Formula & Space group & Case & Method & Result \\
\hline
GaLaBaO$_{4}$ & P2$_{1}$2$_{1}$2$_{1}$ & - & r²SCAN & energy above hull 0.0 meV/atom; cohesive energy 5.87 eV/atom; density 6.33 g/cm³ \\
Ti$_{4}$Y$_{2}$O$_{11}$ & C2/c & - & r²SCAN & isochoric specific heat at 298 K 0.579 J/(g K) \\
Ho(SeO3)F & P21/c & at 600 K & r²SCAN & lattice thermal conductivity (a) 2.0 W/(m K); lattice thermal conductivity (b) 1.6 W/(m K); lattice thermal conductivity (c) 1.5 W/(m K) \\
Zn$_{4}$Gd$_{8}$Ba$_{5}$O$_{21}$ & I4/m & - & r²SCAN & highest mode slope 6.2 cm-1/GPa; highest mode Gruneisen parameter 1.34; least Gruneisen parameter of modes from 50 cm-1 0.83; bulk modulus 127 GPa \\